Calculated properties

isolated neutral Hf–Ta atom pair, lowest state found, impact parameter b = 0, vs. E$_{cm}$
functional: scalar-relativistic Hartree-Fock
remark: not checked against measurements
minimum interatomic separation R$_{min}$ in a collision at 300 eV: 0.973 angstrom
minimum interatomic separation R$_{min}$ in a collision at 1000 eV: 0.749 angstrom
minimum interatomic separation R$_{min}$ in a collision at 3000 eV: 0.572 angstrom

isolated neutral S–Mn atom pair, lowest state found, impact parameter b = 0, vs. E$_{cm}$
functional: scalar-relativistic Hartree-Fock
remark: not checked against measurements
minimum interatomic separation R$_{min}$ in a collision at 1 eV: 1.800 angstrom
minimum interatomic separation R$_{min}$ in a collision at 3 eV: 1.673 angstrom
minimum interatomic separation R$_{min}$ in a collision at 10 eV: 1.468 angstrom
minimum interatomic separation R$_{min}$ in a collision at 30 eV: 1.199 angstrom
minimum interatomic separation R$_{min}$ in a collision at 100 eV: 0.914 angstrom
minimum interatomic separation R$_{min}$ in a collision at 300 eV: 0.695 angstrom